According to ωB97M-V/SMD//B3LYP-D4, the TS1 structure on the aqueous-phase pathway for Si–Ge scission of SiH2(GeH3)-GeH3 (a molecular model of SiGe) by the HF2⁻ anion (2 further explicit waters, etchant at 1 mol/L, associative path; at this point: Si-F forms) has a Si-Ge Wiberg bond order (bond to the leaving group) of 0.98, an intrinsic atomic orbital charge on the central Si of 0.49 e, an intrinsic atomic orbital charge on the leaving Ge of 0.20 e and a Si-F Wiberg bond order (forming bond) of 0.19.